Calculated properties

Calculations on SnZrVS6 (P3m1) with LDA yield a total magnetic moment per atom of 0.1 μB/atom.

Calculations on ordered VS₀.₅Se₁.₅ (Pmn2₁) with LDA yield a total magnetic moment per atom of 0.2 μB/atom.

With PBEsol, we obtain for Cr2ZrS4 (C2/m) (spins ferromagnetic) a total magnetic moment per atom of 0.8 μB/atom.

Calculations on Pt₆Mn₅Ru (C2/m) with PBEsol (remark: not the ground state) yield a total magnetic moment per atom of 1.5 μB/atom.

Calculations on U₄ReOsAl₆ (P3̄m1) (+4.5% axial strain in the [0001] direction) with MS-B86bl yield a total magnetic moment per atom of 0.7 μB/atom.

With LDA, we obtain for CsScMnBr₆ (P312) a total magnetic moment per atom of 0.6 μB/atom.

With BEEF-vdW, we obtain for Fe₂Pt₇ (P3̄1m) a total magnetic moment per atom of 1.0 μB/atom.

With TM, we obtain for Gd3NbO7 (C2221) (+4.5% shear strain between [010] and [100]) a total magnetic moment per atom of 1.9 μB/atom.

Calculations on Li2MnCl4 (I-42m) (spins parallel) with PBEsol yield a total magnetic moment per atom of 0.7 μB/atom.

Calculations on Sn₂CuO₃ (P2₁/m) with rev-vdW-DF2 yield a total magnetic moment per atom of 0.0 μB/atom.

Calculations on PrAuO₃ (R3̄c) with r²SCAN yield a total magnetic moment per atom of 0.4 μB/atom.

Calculations on Mn4HgO5 (I4/m) (on the lattice of Cd4HgO5) with HSE06 yield a total magnetic moment per atom of 1.9 μB/atom.

With PBEsol, we obtain for ordered FeCu₂In₀.₅Ga₀.₅ (P4/mmm) (at the lattice parameters of Fe₂Rh₄InGa) a total magnetic moment per atom of 0.7 μB/atom.

As measured, FeNiSb (C1_b half-Heusler, F-43m) has a saturation moment per atom of 0.787 μB. With PBEsol, we obtain for FeNiSb (P-62m) (remark: not the ground state) a total magnetic moment per atom of 0.7 μB/atom.

As measured, unstrained FePt3 (disordered, Fm-3m) has a saturation moment per atom of 1 μB (disordered by plastic deformation, 24.9 at.% Fe). Calculations on FePt₃ (I4/mmm) ((001) in-plane biaxial strain of -0.75%) with HSE06 yield a total magnetic moment per atom of 1.2 μB/atom.

Calculations on Co₅Ni₃Pt₂ (Amm2) (+6.75% shear deformation between [010] and [001]) with r²SCAN yield a total magnetic moment per atom of 1.3 μB/atom.

Calculations on VFe₂Pt₂ (C2/m) (+2% axial strain in the [010] direction) with r2SCAN-L (remark: doubtful) yield a total magnetic moment per atom of 0.9 μB/atom.

Calculations on Mn3GeTe4 (I-42m) with r2SCAN+rVV10 (remark: not the ground state) yield a total magnetic moment per atom of 1.9 μB/atom.

Calculations on Sr₂FeTaO₆ (P4/mmm) ((001) in-plane biaxial strain of +1%) with PBEsol yield a total magnetic moment per atom of 0.4 μB/atom.

With OFR2, we obtain for ScMnFe₂C (P4/mmm) a total magnetic moment per atom of 0.8 μB/atom.

With r²SCAN, we obtain for LaGd₅IrSe₂ (Amm2) a total magnetic moment per atom of 4.5 μB/atom.

With PBEsol, we obtain for ordered Sr₀.₅Ca₀.₅Ni₂F₆ (C2/m) a total magnetic moment per atom of 0.4 μB/atom.

With WC, we obtain for RhCo₂Ni₈ (C2/m) ((010) in-plane biaxial strain of -2.4%) a total magnetic moment per atom of 0.8 μB/atom.

Calculations on Cu2CoSnS4 (Fmm2) (-2% uniaxial strain along [010]) with PBEsol yield a total magnetic moment per atom of 0.0 μB/atom.